Simulation summary

Task: estimate the HISS+SOC result for the strontium copper silicide SrCuSi [P-6m2].
Answer: near-Fermi-level density of states (DOS, window half-width ≈ 0.2 eV) 0.450 states/eV per atom and mean magnitude of the group velocity on the Fermi surface 6.300 10⁵ m/s

Q: What does HSE06 hybrid DFT give for the cesium potassium silver antimonide Cs3K2AgSb2 [R-3m]?
A: The theoretical minimum direct band gap is 1.943 eV.

Task: estimate the MACE-MPA-0 (machine-learned potential) result for the gallium tin antimonide GaSnSb [P-3m1] (+1.5% strain applied along the [1-100] axis).
Answer: atomic volume 32.4 Å^3/atom

Q: What does r2SCAN+rVV10 give for GaAlTeS [P3m1]?
A: The theoretical band-gap energy is 1.25 eV.

Q: What does PET-MAD-S 1.6 (machine-learned potential) give for the lutetium aluminum gallium nitride Lu2AlGaN4 [C2/m]?
A: The minimum optical phonon frequency ω_min at the Γ point (imaginary modes negative) is 109.9 1/cm.

Task: estimate the rev-vdW-DF2 result for Pd2Si3 [P63/mmc] (+1.2% uniaxial strain along [0001]).
Answer: near-Fermi-level density of states (DOS, window half-width ≈ 0.2 eV) 0.302 states/eV per atom, strain-induced change in total energy 1.280 meV atom⁻¹ and σ_uniaxial (tensile > 0) 2.046 GPa

Task: estimate the r2SCAN+D3(BJ) result for the strontium gold arsenide Sr2AuAs [R3m].
Answer: atomic volume 32.5 Å^3/atom

Task: estimate the DFT (PBEsol) result for the cesium rhodium fluoride CsRhF6 [R-3].
Answer: net magnetization 0.25 μ_B/atom